First-principles data

Q: What does HSE06 on r²SCAN geometries give for a Zn atom (bonded to 3 O and 1 H; to 4 O without the defect; 1.78 Å from the defect) at an O vacancy holding one H (charge -1; as H on metal; the missing O was bonded to 2 In, 1 Ga and 1 Zn; nearest metals Zn at 1.9 Å, Ga at 2.0 Å, In at 2.6 Å, In at 2.8 Å and Ga at 3.2 Å) in a-InGaZnO4 (low density, 5.53 g/cc) (remark: such values missed their lab check; a learned potential made the glass; metals trap two of the electrons, and in HSE06 such forms are almost never as stable as charge +1)?
A: The ⁶⁷Zn quadrupolar coupling constant C_Q is -24.9 MHz.

Q: What does LAK on r²SCAN geometries give for a Zn atom (bonded to 4 O; 3.57 Å from the defect) at an O vacancy (charge 0; the missing O was bonded to 1 In, 1 Ga and 2 Zn; nearest metals Zn at 1.6 Å, In at 1.9 Å, Zn at 2.3 Å, Ga at 2.5 Å and Zn at 3.2 Å) in amorphous In-Ga-Zn oxide (In:Ga:Zn = 1:1:2) (remark: such values missed their lab check; a learned potential made the glass; it may ionize in a larger cell; includes a lasting rearrangement of the glass; the sign means little, as η is near 1)?
A: The ⁶⁷Zn quadrupolar coupling constant C_Q is -17.0 MHz.

Task: estimate the r²SCAN result for a Zn atom (bonded to 4 O; to 5 O without the defect; 2.28 Å from the defect) at interstitial H (charge +1; as a hydroxyl; nearest metals Zn at 2.3 Å, Zn at 2.5 Å, In at 2.6 Å, Zn at 2.9 Å and In at 2.9 Å) in amorphous In-Zn oxide (In:Zn = 1:1) (remark: such values missed their lab check; a learned potential made the glass).
Answer: ⁶⁷Zn quadrupolar coupling constant C_Q -15.4 MHz and asymmetry parameter η of the electric field gradient tensor 0.75

Q: What does LAK on r²SCAN geometries give for a Zn atom (bonded to 4 O; 2.69 Å from the defect) (the higher in coupling of 2 such) at an O vacancy holding one H (charge +1; as H on metal; the missing O was bonded to 2 In and 1 Zn; nearest metals Zn at 1.8 Å, In at 2.1 Å, Zn at 2.7 Å, In at 2.7 Å and Zn at 2.9 Å) in amorphous InZnO_x (In/Zn = 1/3) (remark: such values missed their lab check; a learned potential made the glass; includes a lasting rearrangement of the glass)?
A: The ⁶⁷Zn quadrupolar coupling constant C_Q is 16.0 MHz.

Q: What does r²SCAN give for a Zn atom (bonded to 4 O at 1.96 to 2.05 Å) (the lower in coupling of 2 such) in amorphous InGaZnO_x (In/Ga/Zn molar ratio 1/1/4) (no defects, quench #4) (remark: such values missed their lab check; a learned potential made the glass)?
A: The ⁶⁷Zn quadrupolar coupling constant C_Q is 17.5 MHz and the asymmetry parameter η of the electric field gradient tensor is 0.47.